Simulation summary

According to rev-vdW-DF2, the band of the bend of CH bonded to two C (the 2nd highest in wavenumber of 3 such; one mode per cell) at the reacting site after the step aniline → NHPh* + H* (aniline dissociates at a bond to H) on adsorbate-free Co(0001) (0.8 nm² cell) (remark: such values missed their lab check in r2SCAN+rVV10; the product may have lower forms) has a harmonic wavenumber of 847 cm-1.
According to DFT-r2SCAN, an O atom (bonded to 2 Ga and 1 Zn; 3.72 Å from the defect) at interstitial H (charge -1; as a hydroxyl; nearest metals Ga at 2.4 Å, Zn at 2.6 Å, Zn at 2.7 Å, Zn at 3.1 Å and Ga at 3.2 Å) in non-crystalline Ga-Zn oxide of metal composition Ga:Zn = 2:1 (remark: such values missed their lab check; a learned potential made the glass; metals trap two of the electrons) has a quadrupole coupling C_Q of ¹⁷O of 5.33 MHz and a field-gradient asymmetry η of 0.44.
At the DFT-r2SCAN level, the Sn_In–O_P complex in zinc blende InP (charge 0, C3v symmetry, local vibrational mode: the highest of 2, 2-fold degenerate) shows a harmonic wavenumber of 419 cm-1, a harmonic wavenumber (64-site cell, one k-point) of 422 cm-1 and a harmonic wavenumber (¹⁸O in place of ¹⁶O at the defect's O) of 397 cm-1.
At the r2SCAN+rVV10//rev-vdW-DF2 level, Rh(acac)(cod) adsorbed on Rh(211) precovered with 7.9 NH per nm² (1.78 nm² cell, acac: acetylacetonate, cod: 1,5-cyclooctadiene) (remark: the same calculation in rev-vdW-DF2 missed its lab check on clean surfaces; the slab's lower magnetic state isn't used) shows an adsorption energy (negative if bound) of -1.63 eV.
At the r2SCAN+rVV10 level, the band of the antisymmetric Ti-Cl stretch of Cl bonded to Ti (mixed with the bend of OH bonded to Hf and Ti; skeletal bend at Ti bonded to three Cl and two O; the lower in wavenumber of 2 such; one mode per cell) at the reacting site after the step Hf-O-H* + TiCl4 → Hf-O-TiCl3* + HCl (earlier: HfCl4 binds at O-H and loses Cl as HCl, then H2O replaces the grafted group's Cl with OH, releasing HCl (three times)) on alpha-cristobalite SiO2 (101) surface carrying 4.9 × 10¹⁴ single silanols/cm² (1.6 nm² cell) (remark: the product may have lower forms) shows a mean length of the stretching bonds of 2.202 Å, a Cartesian force constant between the bond's two atoms (along the bond) of 14.0 eV/Å² and a share of the named motion in the band of 46 %.
According to r2SCAN ΔSCF on r2SCAN+rVV10 geometries, an O atom (bonded to O, and to Si of the surface; O-O 1.51 Å, O-surface Si 1.76 Å) of intact adsorbed O2 on Si0.5Ge0.5(100)-(2×1), with one Cl on each dimer atom (coverage 0.82 per nm²) (remark: not checked against measurements; one random arrangement of the alloy; at best metastable, as a reacted form is lower; a bond of the surface opens) has an initial-state part of the O 1s shift (relative to O bonded to 2 H in gaseous H2O) of 2.49 eV.
At the PBE0-D3(BJ)/SMD//B3LYP-D4 level, the aqueous cleavage of the Si-Cl bond of Si(SiH3)3-Cl (a cluster model of silicon after a halogen's etch) by F⁻ (1 further explicit water, etchant at 1 mol/L, associative path) (remark: this method missed its lab check; the change with temperature is unreliable; rough, as its top isn't a saddle; with so few waters the barrier may be far off) shows a log10 of the Eyring rate per bond in s⁻¹ (80 °C, 1 mol/L of etchant) of 7.6.
According to DFT-HSE06, the S_P–O_P complex in zinc blende GaP (charge +1, spin 1/2, about Cs symmetry, nucleus: Ga with 2 P at 2.37 Å and 1 S at 2.46 Å, with the most spin) (remark: this charge is never the stable one) has a net spin on the atom (in its Voronoi cell) of 0.425 electrons, a net s spin on the atom (in its PAW sphere) of 0.166 electrons, a net p spin on the atom (in its PAW sphere) of 0.191 electrons and a net d spin on the atom (in its PAW sphere) of -0.002 electrons.